Simulation summary

compound	space group	case	functional	DOS near E_F (about ±0.4 eV) [states/eV per atom]
tetragonal zirconium tantalum silicide (ZrTaSi)	P4/nmm	neutral vacant tantalum site, 24-site supercell	DFT-HSE06	0.404
NbW3S3Se5	Pm	-	DFT (LDA)	0.270
tetragonal intermetallic AuAg2Sn	I-4m2	substitutional copper on the gold site, 1 out of 8	DFT-PBEsol	0.261
hexagonal calcium zinc aluminum germanide (Ca3ZnAl3Ge2)	P-62m	-	DFT-HSE06	0.262